Calculated properties

According to PBEsol, neutral hydrogen at an interstitial site in CsCl-type LiHg [Pm3̄m, No. 221] (32-atom supercell) has an electronic DOS in a window of about ±0.4 eV centered on the Fermi energy of 0.299 states/eV per atom.
According to PBEsol, TiGeSi [F222, No. 22] has an electronic DOS in a window of about ±0.4 eV centered on the Fermi energy of 0.362 states/eV per atom.
At the r2SCAN level, neutral antisite antimony on the manganese sublattice in half-Heusler MnPtSb (24-atom supercell) shows an electronic DOS in a window of about ±0.4 eV centered on the Fermi energy of 0.307 states/eV per atom, a degree of spin polarisation around E_F of 24.26 %, a net spin magnetization integrated over the cell of 29.7 Bohr magnetons and a maximum atom-resolved spin moment of 4.146 Bohr magnetons.
At the PBE level, a magnesium-on-manganese substitution in MnGa₄ [R3̄m, No. 166] (site fraction 1/6) shows an electronic DOS in a window of about ±0.4 eV centered on the Fermi energy of 0.423 states/eV per atom, a degree of spin polarisation around E_F of 9.49 %, a net spin magnetization integrated over the cell of 1.72 Bohr magnetons and a maximum atom-resolved spin moment of 1.118 Bohr magnetons.
According to GFN1-xTB (tight binding), an arsenic-on-selenium substitution (site 2 of 3) in Mo₃ReS₅Se₃ [Pm, No. 6] (site fraction 1/6) (remark: doubtful: it relaxed to a cell whose proportions differ from the given one's by over 8%) has an electronic DOS in a window of about ±0.4 eV centered on the Fermi energy of 0.213 states/eV per atom.
At the PBEsol level, BaCaTiNbO₆ [Pmmm, No. 47] shows an electronic DOS in a window of about ±0.4 eV centered on the Fermi energy of 0.206 states/eV per atom.
At the r2SCAN level, SnScInSe₄ [F222, No. 22] shows an electronic DOS in a window of about ±0.4 eV centered on the Fermi energy of 0.202 states/eV per atom.
According to r2SCAN, a neutral vacant rhenium site in MoReS₂Te₂ [Imm2, No. 44] (24-atom supercell) has an electronic DOS in a window of about ±0.4 eV centered on the Fermi energy of 0.379 states/eV per atom.
According to PBEsol, a neutral vacant manganese site in MnS₂ [Pa3̄, No. 205] (24-atom supercell) has an electronic DOS in a window of about ±0.4 eV centered on the Fermi energy of 0.610 states/eV per atom, a degree of spin polarisation around E_F of -82.56 %, a net spin magnetization integrated over the cell of 8.999 Bohr magnetons and a maximum atom-resolved spin moment of 1.438 Bohr magnetons.
At the LDA level, CoNi₄Al₂Si₃ [Amm2, No. 38] shows an electronic DOS in a window of about ±0.4 eV centered on the Fermi energy of 0.382 states/eV per atom.
At the r2SCAN level, an oxygen-on-nitrogen substitution (next to 6 Nb) in TaNb₂N₃ [P6̄m2, No. 187] (16.7% O-doped) (remark: doubtful) shows an electronic DOS in a window of about ±0.4 eV centered on the Fermi energy of 0.226 states/eV per atom.
According to PBEsol, a lead-on-silver substitution in ScAgSn [P6̄2m, No. 189] (16.7% Pb-doped) has an electronic DOS in a window of about ±0.4 eV centered on the Fermi energy of 0.558 states/eV per atom.
At the AM05 level, a hafnium-on-titanium substitution in TiNbO₄ [I4̄m2, No. 119] (site fraction 1/5) (remark: doubtful) shows an electronic DOS in a window of about ±0.4 eV centered on the Fermi energy of 0.507 states/eV per atom.
At the LDA level, In substituting for Pd (site 1 of 2) in Pd3Ni4Ge4Si [Fmm2] (1 in 6) shows an electronic DOS in a window of about ±0.4 eV centered on the Fermi energy of 0.477 states/eV per atom.
According to PBEsol, a cerium-on-calcium substitution in CaB₃C₃ [R3m, No. 160] (site fraction 1/4) has an electronic DOS in a window of about ±0.4 eV centered on the Fermi energy of 0.300 states/eV per atom.
At the RPBE level, substitutional copper in Co [Fm3̄m, No. 225] (site fraction 1/27) shows an electronic DOS in a window of about ±0.4 eV centered on the Fermi energy of 1.098 states/eV per atom, a degree of spin polarisation around E_F of -69.11 %, a net spin magnetization integrated over the cell of 42.27 Bohr magnetons and a maximum atom-resolved spin moment of 1.680 Bohr magnetons.
According to PBEsol, neutral antisite silicon on the carbon sublattice in CSi₇ [P4̄m2, No. 115] (32-atom supercell) has an electronic DOS in a window of about ±0.4 eV centered on the Fermi energy of 0.086 states/eV per atom.
At the LDA level, a tungsten-on-hafnium substitution (next to 6 Se) in HfSeTe [P6̄m2, No. 187] (site fraction 1/8) shows an electronic DOS in a window of about ±0.4 eV centered on the Fermi energy of 0.598 states/eV per atom.
At the PBEsol level, MnCoSn₂ [Fm3̄m, No. 225] (remark: not the ground state) shows an electronic DOS in a window of about ±0.4 eV centered on the Fermi energy of 1.193 states/eV per atom, a degree of spin polarisation around E_F of -39.29 % and a maximum atom-resolved spin moment of 2.532 Bohr magnetons.
According to PBEsol, OsPt4 [R-3m] has an electronic DOS in a window of about ±0.4 eV centered on the Fermi energy of 1.132 states/eV per atom.
According to r2SCAN, a tungsten-on-zirconium substitution in Zr₄Co₇Si₆ [Im3̄m, No. 229] (site fraction 1/8) has an electronic DOS in a window of about ±0.4 eV centered on the Fermi energy of 0.423 states/eV per atom, a degree of spin polarisation around E_F of 17.49 %, a net spin magnetization integrated over the cell of 3.687 Bohr magnetons and a maximum atom-resolved spin moment of 0.671 Bohr magnetons.
At the PBE level, a sheet of Ti3TeS2Se3 shows an electronic DOS in a window of about ±0.4 eV centered on the Fermi energy of 0.312 states/eV per atom.
At the PBE level, substitutional zinc in face-centered cubic Cu (site fraction 1/27) (remark: doubtful) shows an electronic DOS in a window of about ±0.4 eV centered on the Fermi energy of 0.322 states/eV per atom.
According to r²SCAN+SOC, ThPt₂ [Fd3̄m, No. 227] has an electronic DOS in a window of about ±0.4 eV centered on the Fermi energy of 0.661 states/eV per atom.
According to BLYP, an arsenic-on-selenium substitution (site 3 of 3) in Ta₂SSe₃ [P3m1, No. 156] (site fraction 1/12) (remark: doubtful) has an electronic DOS in a window of about ±0.4 eV centered on the Fermi energy of 0.655 states/eV per atom.
At the PBEsol level, a MnP-type PdGe(010) slab (7.1 Å thick film) shows an electronic DOS in a window of about ±0.4 eV centered on the Fermi energy of 0.434 states/eV per atom.
At the PBE level, a neutral O vacancy (site 2 of 3) in BaSrNb2O6 [P4/mmm] (30-atom cell) shows an electronic DOS in a window of about ±0.4 eV centered on the Fermi energy of 0.293 states/eV per atom.
According to r²SCAN+rVV10, NbWS₂Se₂ [P6̄m2, No. 187] (remark: doubtful) has an electronic DOS in a window of about ±0.4 eV centered on the Fermi energy of 0.403 states/eV per atom.
According to r2SCAN, AlCu [P1̄, No. 2] has an electronic DOS in a window of about ±0.4 eV centered on the Fermi energy of 0.205 states/eV per atom.
At the rev-vdW-DF2 level, a niobium-on-tantalum substitution (site 3 of 3) in Ta₃WMo₃ [R3m, No. 160] (-2.25% biaxial strain in the (0001) plane, 1/12 doping) shows an electronic DOS in a window of about ±0.4 eV centered on the Fermi energy of 0.491 states/eV per atom.
At the SCAN level, LaIr3 [R-3m] shows an electronic DOS in a window of about ±0.4 eV centered on the Fermi energy of 0.857 states/eV per atom.
At the PBEsol level, PbSi₃Ge₄ [P4̄m2, No. 115] shows an electronic DOS in a window of about ±0.4 eV centered on the Fermi energy of 0.117 states/eV per atom.